First-principles data

TlCo3O6 in C2/m by r²SCAN+U => formation energy per atom -1.1 eV per atom
Ba6AuGa2N in P2_1/c by r2SCAN => formation energy per atom -0.5 eV per atom
C14H13NO3S in P-1 by r²SCAN+rVV10 => formation energy per atom -0.2 eV per atom
Na3AgHf2Se6 in C2/m by r2SCAN => formation energy per atom -1.3 eV per atom
RbNb3VCl11 in Pnma by r²SCAN+U => formation energy per atom -1.7 eV per atom
Ca2CuAuSb2 in Pm by r2SCAN => formation energy per atom -0.8 eV per atom
Cu2BeGeTe4 in I-4 by r²SCAN+rVV10 => formation energy per atom -0.2 eV per atom
La2AsIBr in P3m1 by r²SCAN+rVV10 => formation energy per atom -1.9 eV per atom
Cu3Mn(SeO3)4 in P-1 by r²SCAN+U => formation energy per atom -1.0 eV per atom
Ta2NbZn in P2_1/m by r2SCAN => formation energy per atom 0.0 eV per atom
VSb2Se4 in C2/m by r²SCAN+rVV10 => formation energy per atom -0.5 eV per atom
Zn4B2S6O25 in P-3 by r2SCAN => formation energy per atom -1.6 eV per atom